amorphous In-Ga-Zn-O (In:Ga:Zn = 4:1:1), metal with a share of the trapped electrons at an O vacancy holding one H (charge -1; with two electrons trapped on metals) by HSE06 ΔSCF on r2SCAN geometries (remark: not checked against measurements; a learned potential made the glass; most sites may ionize in a larger cell; some sites aren't minima in HSE06; some sites include a lasting rearrangement of the glass; most sites are probably less stable than at charge +1) -> 1σ spread of the Ga 2p core-level binding-energy shift over 9 sites where that atom is Ga 0.21 eV, 1σ spread of the In 3d core-level binding-energy shift over 33 sites where that atom is In 0.27 eV
amorphous In-Ga-Zn-O (In:Ga:Zn = 2:1:2), nearest metal to an H on metal at an O vacancy holding one H (charge +1) by LAK ΔSCF on r2SCAN geometries (remark: not checked against measurements; a learned potential made the glass; some sites include a lasting rearrangement of the glass) -> 1σ spread of the Ga 2p core-level binding-energy shift over 9 sites where that atom is Ga 0.12 eV, 1σ spread of the In 3d core-level binding-energy shift over 4 sites where that atom is In 0.20 eV, 1σ spread of the Zn 2p core-level binding-energy shift over 8 sites where that atom is Zn 0.26 eV
amorphous In-Ga-Zn-O (In:Ga:Zn = 5:1:6), metal with a share of the trapped electrons at an O vacancy holding one H (charge -1; with two electrons trapped on metals) by HSE06 ΔSCF on r2SCAN geometries (remark: not checked against measurements; a learned potential made the glass; most sites may ionize in a larger cell; most sites are probably less stable than at charge +1) -> 1σ spread of the Ga 2p core-level binding-energy shift over 5 sites where that atom is Ga 0.31 eV, 1σ spread of the Zn 2p core-level binding-energy shift over 11 sites where that atom is Zn 0.23 eV
InGaZnO$_{4}$ quenched into the amorphous state at 3 K ps⁻¹, nearest metal to an H on metal at an O vacancy holding one H (charge +1) by r2SCAN ΔSCF (remark: not checked against measurements; a learned potential made the glass; some sites include a lasting rearrangement of the glass) -> 1σ spread of the Ga 2p core-level binding-energy shift over 10 sites where that atom is Ga 0.25 eV, 1σ spread of the Zn 2p core-level binding-energy shift over 9 sites where that atom is Zn 0.28 eV
amorphous In-Ga-Zn-O (In:Ga:Zn = 2:3:1), metal with a share of the trapped electrons at interstitial H (charge -1; with two electrons trapped on metals) by r2SCAN ΔSCF (remark: not checked against measurements; a learned potential made the glass; some sites may ionize in a larger cell; some sites aren't minima in HSE06; most sites include a lasting rearrangement of the glass; most sites are probably less stable than at charge +1) -> 1σ spread of the Ga 2p core-level binding-energy shift over 20 sites where that atom is Ga 0.26 eV
amorphous In-Ga-Zn oxide (In:Ga:Zn = 1:4:1), metal atom (of those within 4 Å) whose 1s level changes most at an O vacancy (charge +2) by r2SCAN ΔSCF (remark: not checked against measurements; a learned potential made the glass; most sites include a lasting rearrangement of the glass) -> 1σ spread of the Ga 2p core-level binding-energy shift over 21 sites where that atom is Ga 0.42 eV, 1σ spread of the Zn 2p core-level binding-energy shift over 8 sites where that atom is Zn 0.39 eV
amorphous In-Ga-Zn-O (In:Ga:Zn = 1:1:2), metal with a share of the trapped electrons at an O vacancy holding one H (charge -1; with two electrons trapped on metals) by r2SCAN ΔSCF (remark: not checked against measurements; a learned potential made the glass; some sites may ionize in a larger cell; some sites include a lasting rearrangement of the glass; most sites are probably less stable than at charge +1) -> 1σ spread of the Ga 2p core-level binding-energy shift over 12 sites where that atom is Ga 0.24 eV, 1σ spread of the In 3d core-level binding-energy shift over 23 sites where that atom is In 0.25 eV
amorphous Ga-Zn-O with Ga:Zn = 1:5, metal with a share of the trapped electrons at interstitial H (charge -1; with two electrons trapped on metals) by r2SCAN ΔSCF (remark: not checked against measurements; a learned potential made the glass; some sites may ionize in a larger cell; most sites include a lasting rearrangement of the glass; most sites are probably less stable than at charge +1) -> 1σ spread of the Ga 2p core-level binding-energy shift over 11 sites where that atom is Ga 0.27 eV